First-principles data

[r²SCAN+rVV10] LiIrGe4 (space group I4/mcm): incompressibility = 109 GPa
[DFT-PBEsol] rhombohedral Ir1 O12 Pb6 (space group R-3, no. 148): incompressibility = 119 GPa
[r²SCAN+rVV10] tetragonal Cd4 In2 Mn1 Te8 (space group I-4m2, no. 119): incompressibility = 35 GPa
[r²SCAN+rVV10] orthorhombic Ir1 Sr3 (space group Pnma, no. 62): incompressibility = 27 GPa